First-principles data

CsBa2Cr2F9 (space group C2)
functional: r²SCAN+U
remark: the magnetic order is undecided
magnetic moment: 0.57 μB/atom

SrCu2SiTe4 (space group I-42m)
functional: HSEsol
E$_{form}$: -0.56 eV atom⁻¹

Al$_2$MnBeO$_6$ (space group P$\bar{1}$, #2)
functional: r²SCAN+U
average linear thermal expansivity at T = 300 K from a full QHA calculation with r2SCAN+U: 6.1 ppm/K
proportion of the positive part of the thermal expansion coefficient α at 300 K cancelled by phonons with Grüneisen parameter γ < 0, from r2SCAN with a Hubbard U correction: 0.0 %

Na6SbSI (space group F-43m)
functional: r²SCAN+rVV10
shear modulus: 7.3 GPa
Young's modulus (Y): 19 GPa

PtGd$_2$Sb$_2$ (space group P6$_3$mc, #186)
functional: r2SCAN
shear modulus: 38 GPa
Young's modulus (Y): 100 GPa

BeY$_2$Ca$_2$N$_4$ (space group C2/m, #12)
functional: r2SCAN
magnetic moment: 0.00 μB/atom

AlNiAc$_2$O$_6$ (space group I4/mmm, #139), u: 12.0, double counting: following, kelvin: 600
functional: PBEsol+DMFT at 600 K with U = 12 eV
spectral weight on magnetic ions normalised to the total at the poorer edge of the DMFT energy gap, assigned 0 if there is no gap or a broad band sets it: 0.0 %

NiTa3S6 (space group P6322)
functional: r2SCAN
largest atom-resolved magnetic moment: 1.19 Bohr magnetons
saturation magnetization: 0.00 T
magnitude of the spin polarization at the Fermi level: 0.0 %
energy change from FM to the most stable non-FM ordering: -14 meV per magnetic atom

GdCs$_5$O$_4$ (space group I$\bar{4}$, #82)
functional: PBE
mass per unit volume: 5.14 g/cm3
decomposition energy (negative if stable): 32 meV per atom
cohesive energy (E$_{coh}$): 3.56 eV atom⁻¹

NaCl-type strontium monoselenide
functional: HSE06
calculated minimum vertical gap between the valence and conduction bands: 3.70 eV
expt.: smallest direct gap 4.47 eV (NaCl structure, 2 K, at X)

silver tetrathioarsenate (space group Pmn2$_1$, #31)
functional: PBE
E$_{form}$: -0.09 eV atom⁻¹

zircon-type samarium chromate(V)
functional: r²SCAN+U
mass per unit volume: 5.31 g/cm3
decomposition energy (negative if stable): -9 meV per atom

Cr$_3$SbS$_6$ (space group R3, #146)
functional: r2SCAN
magnetic moment: 0.90 μB/atom

BaSiB$_2$O$_6$ (space group P2$_1$/c, #14)
functional: r2SCAN
mass per unit volume: 4.16 g/cm3
cohesive energy (E$_{coh}$): 6.56 eV atom⁻¹

HgRb$_2$Br$_4$ (space group P2$_1$, #4)
functional: r²SCAN+rVV10
shear modulus: 4 GPa
Young's modulus (Y): 12 GPa

PdZrHf (space group Fmmm, #69)
functional: PBE
E$_{form}$: -0.47 eV atom⁻¹